Crystal; Symmetry; Case; Method; Remark; Result
HfTi4VN6; P3m1; -; r2SCAN; -; electronic density of states near the Fermi level (within about 0.4 eV) 0.481 states/eV per atom
NiAs-type ScTe; P63/mmc, No. 194; with +1% equibiaxial strain applied parallel to (0001); PBEsol; -; electronic density of states near the Fermi level (within about 0.4 eV) 0.749 states/eV per atom
Pt2Th; Fd-3m, No. 227; Sr on the Th site, site fraction 1/8; PBEsol; -; electronic density of states near the Fermi level (within about 0.4 eV) 0.682 states/eV per atom
TaNbCo6; P-6m2; neutral Co vacancy (site 2 of 2), 24-atom cell; optB88-vdW+U; -; electronic density of states near the Fermi level (within about 0.4 eV) 0.857 states/eV per atom
SnGeSi; P3m1, No. 156; Al on the Sn site (next to 4 Ge), site fraction 1/8; r2SCAN; -; electronic density of states near the Fermi level (within about 0.4 eV) 0.136 states/eV per atom
(11-20) hexagonal close-packed Zr surface; -; 6.4 Å thick; LDA; doubtful: the cells may differ in a second way, such as a distortion that only some of them made, so their differences needn't come from the stated change; electronic density of states near the Fermi level (within about 0.4 eV) 1.436 states/eV per atom
SnMg3; Pm-3m, No. 221; -; LDA; doubtful; electronic density of states near the Fermi level (within about 0.4 eV) 0.428 states/eV per atom
MoW2Nb2; I4/mmm, No. 139; -; LDA; -; electronic density of states near the Fermi level (within about 0.4 eV) 0.511 states/eV per atom
Al12Mo2NbTa; Pmmm, No. 47; neutral vacancy on the Al sublattice (site 1 of 6), 32-atom host supercell; r2SCAN; -; electronic density of states near the Fermi level (within about 0.4 eV) 0.178 states/eV per atom
ε-InAu3; -; Ga on the In site, 25% Ga doping; WC; doubtful; electronic density of states near the Fermi level (within about 0.4 eV) 0.323 states/eV per atom
TiN; P63/mmc, No. 194; neutral vacancy on the Ti sublattice, 36-atom host supercell; PBE; -; electronic density of states near the Fermi level (within about 0.4 eV) 0.355 states/eV per atom
SnSi4GeC4; Cm, No. 8; -; PBE; -; "electronic density of states near the Fermi level (within about 0.4 eV) 0.099 states/eV per atom; mixing energy relative to SnSi4Ge5 and SnSi4C5 in the Cm structure 194.1 meV atom⁻¹"
ZnGe2SiTe2; R3m, No. 160; neutral vacancy on the Ge sublattice (next to 3 Ge and 1 Zn), 24-atom host supercell; LDA; -; electronic density of states near the Fermi level (within about 0.4 eV) 0.346 states/eV per atom
HfZr2N3; P-3m1; O substituting for N (next to 6 Zr), 16.7% O; TPSS; -; electronic density of states near the Fermi level (within about 0.4 eV) 0.335 states/eV per atom
bcc Fe; Im-3m; Ag substituting for Fe, 1 in 32; LDA; -; "electronic density of states near the Fermi level (within about 0.4 eV) 1.106 states/eV per atom; spin polarization around the Fermi energy 19.72 %; maximum site-projected spin moment 2.239 Bohr magnetons"
NbScB2; Pmn21, No. 31; neutral vacancy on the Sc sublattice, 32-atom host supercell; PBE; -; electronic density of states near the Fermi level (within about 0.4 eV) 0.562 states/eV per atom
Sn3GeTe2S2Se4; -; sheet; LDA; -; electronic density of states near the Fermi level (within about 0.4 eV) 0.223 states/eV per atom
Zr8CN7; C2/m, No. 12; B on the N site (site 3 of 4), 14.3% B doping; PBEsol; -; electronic density of states near the Fermi level (within about 0.4 eV) 0.292 states/eV per atom
Si2CGe; Pmm2, No. 25; neutral Ge self-interstitial, 32-atom host supercell; GFN1-xTB (tight binding); doubtful; electronic density of states near the Fermi level (within about 0.4 eV) 0.152 states/eV per atom
AlMg4Sb; R-3m, No. 166; Pb on the Mg site (10-fold site), site fraction 1/16; r2SCAN; -; electronic density of states near the Fermi level (within about 0.4 eV) 0.214 states/eV per atom
HfZrN2; P4/mmm; B substituting for N (next to 2 Hf and 4 Zr), 1 in 16; vdW-DF-cx; -; electronic density of states near the Fermi level (within about 0.4 eV) 0.309 states/eV per atom
FeRuBi2O6; R3, No. 146; -; r2SCAN; not the ground state; "electronic density of states near the Fermi level (within about 0.4 eV) 0.347 states/eV per atom; spin polarization around the Fermi energy -93.11 %; maximum site-projected spin moment 3.715 Bohr magnetons"
CrTiC2; R-3m, No. 166; neutral N in an interstitial position, 28-atom host supercell; rSCAN; -; "electronic density of states near the Fermi level (within about 0.4 eV) 0.424 states/eV per atom; spin polarization around the Fermi energy 41.19 %; total magnetic moment per cell 10.76 Bohr magnetons; maximum site-projected spin moment 1.961 Bohr magnetons"
Nb2SrBaO6; P4/mmm, No. 123; -; LDA; -; "electronic density of states near the Fermi level (within about 0.4 eV) 0.230 states/eV per atom; mixing energy relative to SrNbO3 and BaNbO3 in the P4/mbm structure 3.101 meV atom⁻¹"
D022 Al3V; I4/mmm, No. 139; Si on the Al site (site 1 of 2), site fraction 1/27; r2SCAN+SOC; -; electronic density of states near the Fermi level (within about 0.4 eV) 0.214 states/eV per atom
Al4TaTi; Amm2, No. 38; -; PBE; -; electronic density of states near the Fermi level (within about 0.4 eV) 0.442 states/eV per atom
WNbSe4; P-6m2, No. 187; -; LDA; -; electronic density of states near the Fermi level (within about 0.4 eV) 0.403 states/eV per atom
NiZnSn2; P-3m1; Ag substituting for Zn, under -2% of biaxial strain in the (0001) plane, 25% Ag; PBE; -; electronic density of states near the Fermi level (within about 0.4 eV) 0.407 states/eV per atom
Sc5YN6; P-3m1, No. 164; -; LDA; -; electronic density of states near the Fermi level (within about 0.4 eV) 0.042 states/eV per atom
NiAs-type AlAs; -; neutral vacancy on the Al sublattice, 72-atom host supercell; r2SCAN; doubtful; electronic density of states near the Fermi level (within about 0.4 eV) 0.247 states/eV per atom
AlInNSb; R3m, No. 160; Ge on the Sb site, site fraction 1/7; r2SCAN; doubtful; electronic density of states near the Fermi level (within about 0.4 eV) 0.202 states/eV per atom
Zn5AuAgMg5; Pm, No. 6; -; SCAN; doubtful; electronic density of states near the Fermi level (within about 0.4 eV) 0.305 states/eV per atom